Calculated properties

Q: What does DFT (LDA) give for TaPF [No. 156] ([1-100] axis strained by +2%, remaining dimensions unchanged)?
A: The computed Eg is 0.0 eV.

Q: What does PBE0 give for indium scandium nitride (InScN2) [No. 156] (P3m1 site ordering, fraction of unlike pairs = 38%)?
A: The computed Eg is 2.8 eV.